* vacant O site near the boundary between non-crystalline HfO2 and non-crystalline In3GaZn2O8, 0.5 Å into the amorphous In3GaZn2O8 from interface 1, total charge +2, reaction: H in the O vacancy + H on a nearby anion → the vacancy + H2: r2SCAN + harmonic transition-state theory (remark: one path at one site in one model; only H's modes are counted, with one too many at the saddle; no tunnelling; not checked against measurements) factor by which the reverse reaction is faster with hydrogen than with deuterium at 125 °C 1.5, factor by which the reverse reaction is faster with hydrogen than with deuterium at 400 °C 1.4
* gaseous TaCl2(OMe)⁻, doublet, anion of: dichloro(methoxo)tantalum: ωB97M-V//ωB97X-D3(BJ) ΔE_elec (quartet − doublet) 0.29 eV